First-principles data

r2SCAN predicts that an O atom (bonded to 1 In and 2 Zn at 1.91 to 1.99 Å) in amorphous In-Ga-Zn-O (In:Ga:Zn = 1:4:1) (undefected host, quenched structure no. 3) (remark: such values missed their lab check; a learned potential made the glass) has a ¹⁷O quadrupole coupling constant (C_Q) of 5.72 MHz and an EFG asymmetry parameter η of 0.70.
LAK on r²SCAN geometries predicts that an O atom (bonded to 3 In; 3.16 Å from the defect) at interstitial H (charge -1; as a hydroxyl; nearest metals Zn at 2.5 Å, Zn at 2.5 Å, In at 2.6 Å, In at 2.9 Å and In at 3.1 Å) in amorphous In-Zn-O with In:Zn = 1:1 (remark: such values missed their lab check; a learned potential made the glass; it may ionize in a larger cell; metals trap two of the electrons, and in HSE06 such forms are almost never as stable as charge +1; includes a lasting rearrangement of the glass) has a ¹⁷O quadrupole coupling constant (C_Q) of 4.24 MHz.
HSE06 on r²SCAN geometries predicts that an O atom (bonded to 2 In and 2 Ga; to 2 In and 1 Ga without the defect; 3.65 Å from the defect) at an O vacancy holding one H (charge -1; as H on metal; the missing O was bonded to 1 In, 2 Ga and 1 Zn; nearest metals In at 1.6 Å, Ga at 2.0 Å, Ga at 2.1 Å, Zn at 2.7 Å and Ga at 3.5 Å) in amorphous In-Ga-Zn oxide (In:Ga:Zn = 2:3:1) (remark: such values missed their lab check; a learned potential made the glass; it may ionize in a larger cell; metals trap two of the electrons, and in HSE06 such forms are almost never as stable as charge +1) has a ¹⁷O quadrupole coupling constant (C_Q) of -2.84 MHz.
LAK on r²SCAN geometries gives an O atom (bonded to 3 In and 1 Ga; 3.33 Å from the defect) at an O vacancy holding two H (charge +2; as one H on metal and a hydroxyl; the missing O was bonded to 3 In and 1 Ga; nearest metals In at 2.0 Å, In at 2.2 Å, Ga at 2.4 Å, In at 2.8 Å and In at 3.8 Å) in amorphous In-Ga oxide (In:Ga = 1:1) (remark: such values missed their lab check; a learned potential made the glass) a ¹⁷O quadrupole coupling constant (C_Q) of -2.18 MHz.
r2SCAN predicts that an O atom (bonded to 3 Ga; 2.69 Å from the defect) at an O vacancy with one H 3.0 Å away (charge -1; as H on metal; the missing O was bonded to 3 Ga; the metals nearest to the vacant site are Ga at 1.4 Å, Ga at 1.7 Å, Ga at 2.2 Å, Ga at 3.5 Å and Ga at 3.5 Å) in amorphous In-Ga-O with In:Ga = 1:5 (remark: such values missed their lab check; a learned potential made the glass; metals trap two of the electrons, and in HSE06 such forms are almost never as stable as charge +1; includes a lasting rearrangement of the glass) has a ¹⁷O quadrupole coupling constant (C_Q) of 3.83 MHz and an EFG asymmetry parameter η of 0.30.
r2SCAN gives an O atom (bonded to 2 In and 1 Zn; 3.62 Å from the defect) at an O vacancy (charge +2; the missing O was bonded to 2 In and 2 Zn; nearest metals Zn at 2.3 Å, In at 2.3 Å, In at 2.3 Å, Zn at 2.8 Å and Zn at 3.2 Å) in amorphous In-Ga-Zn-O (In:Ga:Zn = 1:1:2) (remark: such values missed their lab check; a learned potential made the glass) a ¹⁷O quadrupole coupling constant (C_Q) of 4.04 MHz and an EFG asymmetry parameter η of 0.75.
HSE06 on r²SCAN geometries predicts that an O atom (bonded to 1 In and 3 Zn at 1.91 to 2.12 Å) (the higher in coupling of 2 such) in amorphous In-Zn-O with In:Zn = 1:2 (undefected host, quenched structure no. 7) (remark: such values missed their lab check; a learned potential made the glass) has a ¹⁷O quadrupole coupling constant (C_Q) of 3.13 MHz.
LAK on r²SCAN geometries predicts that an O atom (bonded to 1 In and 3 Zn; 3.89 Å from the defect) at an O vacancy holding two H (charge +2; as one H on metal and a hydroxyl; the missing O was bonded to 2 In and 2 Zn; nearest metals In at 2.1 Å, In at 2.1 Å, Zn at 2.2 Å, Zn at 2.5 Å and Ga at 3.4 Å) in amorphous InGaZnO4 cooled from the melt at 3 K/ps (remark: such values missed their lab check; a learned potential made the glass) has a ¹⁷O quadrupole coupling constant (C_Q) of -2.78 MHz.
HSE06 on r²SCAN geometries gives an O atom (bonded to 1 In, 1 Ga and 1 Zn at 1.85 to 2.04 Å) in amorphous In-Ga-Zn-O (In:Ga:Zn = 1:2:1) (undefected host, quenched structure no. 5) (remark: such values missed their lab check; a learned potential made the glass) a ¹⁷O quadrupole coupling constant (C_Q) of 4.71 MHz.
LAK on r²SCAN geometries gives an O atom (bonded to 1 Ga and 2 Zn; 3.83 Å from the defect) at an O vacancy with one H 3.4 Å away (charge +1; as H on metal; the missing O was bonded to 2 Ga and 1 Zn; the metals nearest to the vacant site are Ga at 1.7 Å, Ga at 2.0 Å, Zn at 2.1 Å, Ga at 3.3 Å and Zn at 3.4 Å) in amorphous Ga-Zn-O with Ga:Zn = 2:1 (remark: such values missed their lab check; a learned potential made the glass) a ¹⁷O quadrupole coupling constant (C_Q) of 5.20 MHz.
HSE06 on r²SCAN geometries predicts that an O atom (of a hydroxyl; neighbours In at 2.21 Å (which has 6 O), In at 2.27 Å (5 O), In at 2.33 Å (5 O); H at 0.973 Å; 0.97 Å from the defect) at interstitial H (charge -1; as a hydroxyl; nearest metals In at 2.6 Å, In at 2.6 Å, In at 2.8 Å, In at 2.9 Å and In at 3.3 Å) in amorphous In-Ga oxide (In:Ga = 2:1) (remark: such values missed their lab check; a learned potential made the glass; metals trap two of the electrons, and in HSE06 such forms are almost never as stable as charge +1) has a ¹⁷O quadrupole coupling constant (C_Q) of -6.10 MHz and an EFG asymmetry parameter η of 0.54.
LAK on r²SCAN geometries predicts that an O atom (bonded to 3 Ga; 3.07 Å from the defect) at an O vacancy holding one H (charge +1; as H on metal; the missing O was bonded to 3 Ga; nearest metals Ga at 1.9 Å, Ga at 1.9 Å, Ga at 2.2 Å, Ga at 3.2 Å and Ga at 3.4 Å) in a-Ga2O3 (remark: such values missed their lab check; a learned potential made the glass) has a ¹⁷O quadrupole coupling constant (C_Q) of 4.64 MHz.
LAK on r²SCAN geometries gives an O atom (bonded to 2 Ga; 1.71 Å from the defect) at interstitial H (charge +1; as a hydroxyl; nearest metals Ga at 2.3 Å, Ga at 2.3 Å, Ga at 2.5 Å, Ga at 3.3 Å and Ga at 3.3 Å) in amorphous Ga-Zn-O with Ga:Zn = 5:1 (remark: such values missed their lab check; a learned potential made the glass) a ¹⁷O quadrupole coupling constant (C_Q) of -4.17 MHz.
HSE06 on r²SCAN geometries gives an O atom (bonded to 1 In, 1 Ga and 2 Zn at 1.87 to 2.24 Å) in amorphous In-Ga-Zn oxide (In:Ga:Zn = 2:1:3) (defect-free, quenched sample 3) (remark: such values missed their lab check; a learned potential made the glass) a ¹⁷O quadrupole coupling constant (C_Q) of -2.92 MHz.
r2SCAN gives an O atom (bonded to 2 In and 1 Ga; 3.47 Å from the defect) at an O vacancy (charge 0; the missing O was bonded to 3 In; nearest metals In at 1.6 Å, In at 1.8 Å, In at 2.3 Å, Ga at 3.6 Å and In at 3.8 Å) in amorphous In-Ga-O with In:Ga = 3:1 (remark: such values missed their lab check; a learned potential made the glass) a ¹⁷O quadrupole coupling constant (C_Q) of 4.17 MHz and an EFG asymmetry parameter η of 0.04.
HSE06 on r²SCAN geometries predicts that an O atom (bonded to 1 Ga and 3 Zn at 1.91 to 2.08 Å) in amorphous Ga-Zn-O with Ga:Zn = 1:5 (undefected host, quenched structure no. 6) (remark: such values missed their lab check; a learned potential made the glass) has a ¹⁷O quadrupole coupling constant (C_Q) of -3.46 MHz.